First-principles data

Q: What does GW (G₀W₀@r²SCAN) give for ordered Mg0.25Cd0.25Zn0.5Te0.5S0.5 [No. 3]?
A: The theoretical VBM–CBM gap is 2.18 eV.

Task: estimate the r²SCAN-L result for AlGa5As6 [No. 157] (remark: doubtful: it includes the strain energy of another functional's geometry).
Answer: ΔEf -0.44 eV/atom

Q: What does r²SCAN give for TiSi3C4 [No. 8]?
A: The volumetric mass density is 3.395 g/cc, the mean nearest-neighbour (NN) spacing is 1.900 Å, the cell length a is 10.49 Å, the cell length b is 3.129 Å, the lattice constant c is 5.453 Å and the β angle of the conventional unit cell is 100.1 deg.

Task: estimate the PBEsol result for InCdPSe [No. 160].
Answer: bulk modulus B 59 GPa

Task: estimate the r²SCAN+rVV10 result for Ga3PtMg3Ge2 [No. 189].
Answer: near-Fermi-level density of states (DOS, window half-width ≈ 0.2 eV) 0.167 states/eV per atom

Q: What does PET-OMat-S (machine-learned potential) give for SnNa2H6 [No. 225]?
A: The ΔEf is 0.12 eV/atom.

Q: What does LDA give for chalcopyrite magnesium germanium arsenide?
A: The mean atomic volume is 24.0 Å³ per atom.

Q: What does LDA give for CsKS [R-3m] (remark: doubtful)?
A: The directional harmonic mean hole mass ⟨1/mh*⟩⁻¹ is 3.042 m_e.

Task: estimate the BLYP result for Rb2PdF5 [P4/mmm] (remark: doubtful: it includes the strain energy of another functional's geometry).
Answer: ΔEf -2.22 eV/atom

Task: estimate the r²SCAN result for Nb6CN5 [R32].
Answer: ΔEf -1.18 eV/atom

Q: What does PBEsol give for InAg2 [No. 63] (remark: doubtful: the k-mesh, or the interpolation on it, may be too coarse; without LO-TO splitting)?
A: The maximum zone-center phonon frequency (no LO-TO splitting) is 167 1/cm.

Q: What does r²SCAN give for In3PdSr2 [No. 8]?
A: The ΔEf is -0.65 eV/atom.

Task: estimate the r²SCAN result for Ba3IrO6 [C2/m] (remark: not the ground state).
Answer: cell length a 10.49 Å, cell length b 6.073 Å, lattice constant c 6.325 Å, volumetric mass density 6.914 g/cc, mean nearest-neighbour (NN) spacing 2.150 Å and β angle of the conventional unit cell 123.4 deg

Q: What does WC give for GaZr2C [No. 160]?
A: The ΔEf is -0.79 eV/atom.

Task: estimate the HSE06 result for BeMgCd2TeSe3 [Cm].
Answer: theoretical VBM–CBM gap 2.12 eV

Q: What does r²SCAN give for Al5Ta3 [No. 65]?
A: The mean atomic volume is 16.2 Å³ per atom.

Q: What does r²SCAN give for Ga2Sb [No. 194] (+2.4% uniaxial strain along [0001]) (remark: without LO-TO splitting)?
A: The maximum zone-center phonon frequency (no LO-TO splitting) is 132 1/cm.

Q: What does r²SCAN give for LaTeF [No. 166]?
A: The ΔEf is -2.96 eV/atom.

Q: What does r²SCAN give for In2Ag2MgSr [No. 164] (+4.5% shear strain between [1-100] and [0001])?
A: The wavenumber of the lowest-lying optical phonon at the Brillouin zone centre (negative if imaginary) is 49.88 1/cm.

Task: estimate the HSE06 result for Cu2ScMg [No. 225] (remark: without LO-TO splitting).
Answer: maximum zone-center phonon frequency (no LO-TO splitting) 268 1/cm

Task: estimate the r²SCAN result for InAu2Mg4 [No. 166].
Answer: theoretical VBM–CBM gap 0.00 eV

Q: What does HSE12 give for Ru6Nb2B [No. 225]?
A: The near-Fermi-level density of states (DOS, window half-width ≈ 0.2 eV) is 0.179 states/eV per atom.

Task: estimate the PET-OMat-S (machine-learned potential) result for GaZnAu [No. 189].
Answer: wavenumber of the lowest-lying optical phonon at the Brillouin zone centre (negative if imaginary) 25.01 1/cm

Task: estimate the r²SCAN result for ZrV3N4 [I4/mmm].
Answer: ΔEf -1.25 eV/atom

Q: What does r²SCAN give for Ba3P2O2Se6 [No. 164] (-0.75% biaxial strain in the (0001) plane) (remark: without LO-TO splitting)?
A: The maximum zone-center phonon frequency (no LO-TO splitting) is 1080 1/cm.

Task: estimate the r²SCAN result for La2LuScO6 [P21/c].
Answer: ΔEf -3.81 eV/atom

Q: What does TPSS give for AlScMnS2Se2 [No. 1]?
A: The maximum local spin moment is 4.272 μB.

Task: estimate the EAM (force field) result for TiPt4Al [Cmmm] (remark: doubtful: it relaxed to a cell whose proportions differ from the given one's by over 8%).
Answer: mean atomic volume 15.4 Å³ per atom

Task: estimate the SevenNet-0 (machine-learned potential) result for Ta5Zr [No. 65] (remark: without LO-TO splitting).
Answer: maximum zone-center phonon frequency (no LO-TO splitting) 149 1/cm

Q: What does PBEsol give for Cu5Ag [No. 47]?
A: The wavenumber of the lowest-lying optical phonon at the Brillouin zone centre (negative if imaginary) is 81.92 1/cm.

Task: estimate the PBEsol result for CdMgPtSb [F-43m].
Answer: wavenumber of the lowest-lying optical phonon at the Brillouin zone centre (negative if imaginary) 18.44 1/cm

Q: What does PBEsol give for RhRuBa2Ge2 [No. 115] (-1% uniaxial strain along [100])?
A: The lattice constant c is 8.376 Å, the volumetric mass density is 6.767 g/cc, the mean nearest-neighbour (NN) spacing is 2.739 Å, the minimum distance from Ru to its nearest neighbors is 2.454 Å, the distance from ruthenium to the furthest atom in its first coordination sphere is 2.468 Å and the mean ε_trans is 0.560 %.